Simulation summary

r²SCAN run on Al6N5P (P3m1), constrained to the Ga6N5P lattice finished: average nearest-neighbor distance = 1.973 Å, mean first-shell distance at the Al site = 1.975 Å
GGA-PBEsol run on Mg4ZrGeO8 (C2/m) finished: mean bond length between the Ge site and its 6 nearest neighbours = 1.953 Å
PET-OMat-S (machine-learned potential) run on ordered Ge0.5Si0.5O2 (P21/c) finished: average volume per atom = 8.3 Å³ per atom
AM05 run on ordered Cd0.5Zn0.5S (P3m1), +2% axial strain along [0001] at fixed cross-section finished: computed E_gap = 1.44 eV
PET-MAD-S 1.6 (machine-learned potential) run on TaNb5 (P2/m) finished: average volume per atom = 18.2 Å³ per atom
GGA-PBEsol run on ordered Si3.5Ge0.5C3 (Cm), P = 8 GPa finished: average volume per atom = 11.3 Å³ per atom
HSE06@PBE run on Li2TaNbO6 (P4/m), at 6 GPa finished: computed E_gap = 3.93 eV
LDA run on CrMoB8 (C2/m), constrained to the CrMnB8 lattice finished: average DOS within approximately ±0.2 eV of the Fermi level = 0.112 states/eV per atom
r²SCAN run on VNiGe2Si2 (F222) (remark: doubtful: it includes the strain energy of another functional's geometry) finished: formation energy from the elements = 0.10 eV per atom
PW91 run on CdCo3O4 (P3m1) (remark: not the ground state; doubtful) finished: average DOS within approximately ±0.2 eV of the Fermi level = 0.767 states/eV per atom, spin polarization near EF = -91.25 %
PBEsol+D3 run on BeZn3S4 (P3m1), +2% (11-20) biaxial strain, out-of-plane dimension fixed finished: CBM effective mass = 0.20 m₀
LDA (VWN) run on Cd2ZnS3 (P3m1) finished: computed E_gap = 1.01 eV
GGA-PBEsol run on MgBNi3 (Pm-3m), constrained to the MgCNi3 lattice finished: net magnetic moment μ = 0.00 Bohr magnetons per atom
PBE0 run on Sr2InVO6 (Fm-3m) finished: computed E_gap = 3.84 eV
r²SCAN run on AlIn4GaTe3Se3, sheet, +1.5% biaxial strain in its plane finished: average nearest-neighbor distance = 2.606 Å, out-of-plane distance between the outermost atoms = 5.421 Å, shortest Ga–X distance (X in the first shell) = 2.533 Å, distance from gallium to the furthest atom in its first coordination sphere = 2.736 Å
PBE+D3(BJ) run on Ba3SnS5 (I4/mcm) finished: computed E_gap = 1.50 eV
PBE0@PBE run on ordered W0.75Mo0.25O3 (Pmm2), +2.4% strain applied along the [010] axis finished: computed direct gap Eg,dir = 2.576 eV
MACE-MPA-0 (machine-learned potential) run on SbB2N3 (Cm) (remark: without LO-TO splitting) finished: highest-frequency Γ mode without LO–TO splitting = 1019 cm-1
GGA-PBEsol run on ordered In0.5Ga0.5N (P-4m2) finished: average volume per atom = 13.3 Å³ per atom
GGA-PBEsol run on Te (P4/mmm) finished: average DOS within approximately ±0.4 eV of the Fermi level = 0.577 states/eV per atom
PBE+U run on MnSnF4 (C2/c) finished: formation energy from the elements = -2.69 eV per atom
HSE06@PBE run on zinc-blende InP, (001) plane strained biaxially by +1% finished: computed E_gap = 0.93 eV [measured: unstrained InP (sphalerite, F-43m): band gap 1.35 eV (at Γ)]
r2SCAN+rVV10 run on HgSnBi2 (R3m) finished: average volume per atom = 37.8 Å³ per atom
WC run on Na3Cd (Fm-3m) finished: average DOS within approximately ±0.2 eV of the Fermi level = 0.448 states/eV per atom, average Fermi velocity = 8.181 10⁵ m/s